Simulation summary

Q: What does ωB97M-V/SMD//B3LYP-D4 with no outer waters and a literature proton hydration energy give for the aqueous equilibrium [Al(C6H4O2)(H2O)4]⁺ ⇌ [Al(C6H4O2)(OH)(H2O)3] + H⁺ (ligand, in any protonation state: catecholate) (remark: this method missed its lab check; the method's mean absolute error on like measurements is 4.1 log units)?
A: The pKa at 25 °C is 1.3 and the standard Gibbs energy of reaction at 25 °C is 7.4 kJ/mol.

Q: What does PBE0-D3(BJ)/SMD//B3LYP-D4 with 12 explicit outer waters give for the aqueous equilibrium [Sb(C6H4O2)(OH)(H2O)] ⇌ [Sb(C6H4O2)(OH)2]⁻ + H⁺ (ligand, in any protonation state: catecholate) (remark: the same calculation in ωB97M-V/SMD missed its lab check; the method's mean absolute error on like measurements is 2.2 log units)?
A: The pKa at 25 °C is 4.6.

Task: estimate the r2SCAN-D4/SMD//B3LYP-D4 with 12 explicit outer waters result for the aqueous equilibrium [Ga(C2H7NO)(H2O)4]³⁺ ⇌ [Ga(C2H7NO)(OH)(H2O)3]²⁺ + H⁺ (ligand, in any protonation state: ethanolamine) (remark: the same calculation in ωB97M-V/SMD missed its lab check; the method's mean absolute error on like measurements is 2.6 log units).
Answer: pKa at 25 °C 1.6

Q: What does ωB97M-V/SMD//B3LYP-D4 with 12 explicit outer waters give for the reaction [CrO3(OH)]⁻(aq) ⇌ [CrO4]²⁻(aq) + H⁺(aq) (remark: this method missed its lab check; the method's mean absolute error on like measurements is 1.6 log units)?
A: The pKa at 25 °C is 5.1 and the standard Gibbs energy of reaction at 25 °C is 29.0 kJ/mol.

Q: What does r2SCAN-D4/SMD//B3LYP-D4 with no outer waters and a literature proton hydration energy give for the reaction [VO(O2)2(H2O)]⁻(aq) ⇌ [VO(O2)2(OH)]²⁻(aq) + H⁺(aq) (ligand, in any protonation state: peroxide) (remark: the same calculation in ωB97M-V/SMD missed its lab check; the method's mean absolute error on like measurements is 4.0 log units)?
A: The pKa at 25 °C is 8.9.

Q: What does ωB97M-V/SMD//B3LYP-D4 with 12 explicit outer waters plus a DLPNO-CCSD(T) correction found without them give for the deprotonation of [Zr(C2H3O2)(OH)3(H2O)2] to [Zr(C2H3O2)(OH)4(H2O)]⁻ and H⁺ in aqueous solution (ligand, in any protonation state: acetate) (remark: the same calculation in ωB97M-V/SMD missed its lab check; the method's mean absolute error on like measurements is 1.9 log units)?
A: The pKa at 25 °C is 7.6.

Q: What does DLPNO-CCSD(T)/CBS//B3LYP-D4 plus ωB97M-V/SMD solvation with no outer waters and a literature proton hydration energy give for H⁺ dissociation from C4H8NO4⁺ (the conjugate acid of C4H7NO4) in aqueous medium (ligand, in any protonation state: iminodiacetate) (remark: the same calculation in ωB97M-V/SMD missed its lab check; the method's mean absolute error on like measurements is 3.2 log units)?
A: The pKa at 25 °C is 1.7.

Q: What does r2SCAN-D4/SMD//B3LYP-D4 with 12 explicit outer waters give for the reaction [TaCl2(OH)4]⁻(aq) ⇌ [TaOCl2(OH)3]²⁻(aq) + H⁺(aq) (remark: the same calculation in ωB97M-V/SMD missed its lab check; the method's mean absolute error on like measurements is 2.6 log units)?
A: The pKa at 25 °C is 2.1.

Q: What does DLPNO-CCSD(T)/CBS//B3LYP-D4 plus ωB97M-V/SMD solvation with no outer waters and a literature proton hydration energy give for the dissociation C2H5NO2 ⇌ C2H4NO2⁻ + H⁺ in water (ligand, in any protonation state: acetohydroxamate) (remark: the same calculation in ωB97M-V/SMD missed its lab check; the method's mean absolute error on like measurements is 3.2 log units)?
A: The pKa at 25 °C is 15.6.

Task: estimate the r2SCAN-D4/SMD//B3LYP-D4 with no outer waters and a literature proton hydration energy result for the acid dissociation [InCl2(H2O)4]⁺ ⇌ [InCl2(OH)(H2O)3] + H⁺ in water (remark: the same calculation in ωB97M-V/SMD missed its lab check; the method's mean absolute error on like measurements is 4.0 log units).
Answer: pKa at 25 °C 4.5

Task: estimate the ωB97M-V/C-PCM//B3LYP-D4 with no outer waters and a literature proton hydration energy result for the acid dissociation [CrF2(H2O)4]⁺ ⇌ [CrF2(OH)(H2O)3] + H⁺ in water (remark: the same calculation in ωB97M-V/SMD missed its lab check).
Answer: pKa at 25 °C 2.0

Q: What does ωB97M-V/SMD//B3LYP-D4 with 12 explicit outer waters plus a DLPNO-CCSD(T) correction found without them give for the dissociation HNO2 ⇌ NO2⁻ + H⁺ in water (ligand, in any protonation state: nitrite) (remark: the method's mean absolute error on like measurements is 1.0 log units)?
A: The pKa at 25 °C is 2.7.

Task: estimate the ωB97M-V/C-PCM//B3LYP-D4 with no outer waters and a literature proton hydration energy result for the acid dissociation equilibrium [Ru(C3H4N2)(H2O)5]³⁺ ⇌ [Ru(C3H4N2)(OH)(H2O)4]²⁺ + H⁺ in water (ligand, in any protonation state: pyrazole) (remark: the same calculation in ωB97M-V/SMD missed its lab check).
Answer: pKa at 25 °C -12.7

Q: What does ωB97M-V/SMD//B3LYP-D4 with 12 explicit outer waters plus a DLPNO-CCSD(T) correction found without them give for the reaction [WO2(C2H4NO2)(OH)2]⁻(aq) ⇌ [WO3(C2H4NO2)(OH)]²⁻(aq) + H⁺(aq) (ligand, in any protonation state: glycinate) (remark: the same calculation in ωB97M-V/SMD missed its lab check; the method's mean absolute error on like measurements is 1.9 log units)?
A: The pKa at 25 °C is 8.8.

Task: estimate the ωB97M-V/C-PCM//B3LYP-D4 with no outer waters and a literature proton hydration energy result for the dissociation CH4S ⇌ CH3S⁻ + H⁺ in water (ligand, in any protonation state: methanethiolate) (remark: the same calculation in ωB97M-V/SMD missed its lab check).
Answer: pKa at 25 °C 15.4

Q: What does DLPNO-CCSD(T)/CBS//B3LYP-D4 plus ωB97M-V/SMD solvation with no outer waters and a literature proton hydration energy give for the deprotonation of [ZrF(OH)3(H2O)2] to [ZrF(OH)4(H2O)]⁻ and H⁺ in aqueous solution (remark: the same calculation in ωB97M-V/SMD missed its lab check; the method's mean absolute error on like measurements is 4.4 log units)?
A: The pKa at 25 °C is 9.5.

Task: estimate the LC-ωPBE-D3(BJ)/SMD//B3LYP-D4 with no outer waters and a literature proton hydration energy result for the aqueous equilibrium [Au(OH)(H2O)] ⇌ [Au(OH)2]⁻ + H⁺ (remark: the same calculation in ωB97M-V/SMD missed its lab check; the method's mean absolute error on like measurements is 4.1 log units).
Answer: pKa at 25 °C 8.6

Q: What does PBE0-D3(BJ)/SMD//B3LYP-D4 with 12 explicit outer waters give for the aqueous equilibrium [RuO2(OH)(H2O)2]⁺ ⇌ [RuO(OH)4] + H⁺ (remark: the same calculation in ωB97M-V/SMD missed its lab check; the method's mean absolute error on like measurements is 2.2 log units; a closed shell was kept, though an open one is lower; a structure keeps a stray imaginary mode)?
A: The pKa at 25 °C is 0.0.

Q: What does r2SCAN-D4/SMD//B3LYP-D4 with no outer waters and a literature proton hydration energy give for the aqueous equilibrium [Bi(NH3)(H2O)7]³⁺ ⇌ [Bi(NH3)(OH)(H2O)5]²⁺ + H2O + H⁺ (remark: the same calculation in ωB97M-V/SMD missed its lab check; the method's mean absolute error on like measurements is 4.0 log units)?
A: The pKa at 25 °C is -0.8.

Task: estimate the ωB97M-V/SMD//B3LYP-D4 with no outer waters and a literature proton hydration energy result for the aqueous equilibrium [Ge(C4H4O6)(OH)3(H2O)]⁻ ⇌ [Ge(C4H3O6)(OH)3]²⁻ + H2O + H⁺ (ligand, in any protonation state: L-tartrate) (remark: this method missed its lab check; the method's mean absolute error on like measurements is 4.1 log units).
Answer: pKa at 25 °C -0.4 and standard Gibbs energy of reaction at 25 °C -2.2 kJ/mol

Q: What does ωB97M-V/SMD//B3LYP-D4 with no outer waters and a literature proton hydration energy give for the aqueous equilibrium [RuF5(H2O)]²⁻ ⇌ [RuF5(OH)]³⁻ + H⁺ (remark: this method missed its lab check; the method's mean absolute error on like measurements is 4.1 log units)?
A: The pKa at 25 °C is 13.2 and the standard Gibbs energy of reaction at 25 °C is 75.2 kJ/mol.

Q: What does LC-ωPBE-D3(BJ)/SMD//B3LYP-D4 with no outer waters and a literature proton hydration energy give for the deprotonation of [Pd(OH)2(H2O)2] to [Pd(OH)3(H2O)]⁻ and H⁺ in aqueous solution (remark: the same calculation in ωB97M-V/SMD missed its lab check; the method's mean absolute error on like measurements is 4.1 log units)?
A: The pKa at 25 °C is 11.6.

Task: estimate the PBE0-D3(BJ)/SMD//B3LYP-D4 with 12 explicit outer waters result for the aqueous equilibrium [Ge(C3H3O4)(OH)3(H2O)] ⇌ [Ge(C3H2O4)(OH)3(H2O)]⁻ + H⁺ (ligand, in any protonation state: malonate) (remark: the same calculation in ωB97M-V/SMD missed its lab check; the method's mean absolute error on like measurements is 2.2 log units).
Answer: pKa at 25 °C 1.9

Task: estimate the ωB97M-V/SMD//B3LYP-D4 with 12 explicit outer waters result for the aqueous equilibrium [Pb(NH2OH)(H2O)5]²⁺ ⇌ [Pb(NH2OH)(OH)(H2O)2]⁺ + 2 H2O + H⁺ (ligand, in any protonation state: hydroxylamine) (remark: this method missed its lab check; the method's mean absolute error on like measurements is 1.6 log units).
Answer: pKa at 25 °C 8.4 and standard Gibbs energy of reaction at 25 °C 48.1 kJ/mol